| Formula | Space group | Case | Method | Remark | Result |
|---|---|---|---|---|---|
| monoclinic Hf₂TiTe₃H₆ | Cm, No. 8 | - | HISS+SOC | doubtful | calculated smallest direct gap 1.046 eV |
| triclinic Mg₄AlGa₃As₄O₄ | P1, No. 1 | - | DFT (PBEsol) | - | electron effective mass 0.16 m_e |
| Mn2InGa | P4/mmm | - | DFT (r2SCAN) | - | density of states within about 0.2 eV of the Fermi level 0.637 states/eV per atom; mean Fermi velocity 4.248 10⁵ m/s; spin polarisation near the Fermi level -50.65 %; largest spin moment on one atom 3.766 μB |
| rhombohedral magnesium telluride | R-3m, No. 166 | +0.5% (0001) biaxial strain | DFT (LDA) | without LO-TO splitting | highest zone-center phonon 265 cm-1 |
| orthorhombic Ti₂IrGe₅ | C222, No. 21 | - | DFT (PBEsol) | - | volume 15.2 Å³/atom |
| monoclinic Mg₂Ge₂P₃As | C2, No. 5 | - | WC | - | volume 22.7 Å³/atom |
| tetragonal Rb₂NaInF₆ | I4/m, No. 87 | - | DFT (PBEsol) | - | formation energy -2.75 eV/atom |
| orthorhombic NiRu₃Co₄ | C222, No. 21 | - | DFT (PBEsol) | - | formation energy 0.14 eV/atom |
| CuInSTe | I212121 | - | DFT (r2SCAN) | - | calculated smallest direct gap 0.205 eV |
| monoclinic barium titanium trisulfide | C2/m, No. 12 | - | DFT (PBEsol) | - | shear modulus (Hill average) 11.56 GPa; Young's modulus (Hill average) 32.16 GPa; Poisson's ratio (Hill average) 0.390; longitudinal speed of sound in a polycrystal 3.886 km/s; transverse speed of sound in a polycrystal 1.649 km/s; elastic Debye temperature 198.1 K |
| HfTi2Os3Al6 | Imm2 | - | hybrid DFT (HSE06) | - | formation energy -0.59 eV/atom |
| InSe | C2/m | -0.75% biaxial strain in the (100) plane | HSE06+D3 | - | lowest optical phonon at the zone centre (negative if imaginary) 66.35 cm⁻¹ |
| trigonal SnIn₄Te₇ | P-3m1, No. 164 | - | r²SCAN+rVV10 | - | formation energy -0.36 eV/atom |
| L21 ScAg₂In | - | - | r²SCAN-L | - | formation energy -0.28 eV/atom |
| Ca2CoZnO2Se2 | P3m1 | - | SevenNet-0 (machine-learned potential) | not the ground state | bulk modulus 64 GPa |
| orthorhombic Sr₂MgSe₃ | Immm, No. 71 | - | TASK | - | calculated band gap 3.77 eV |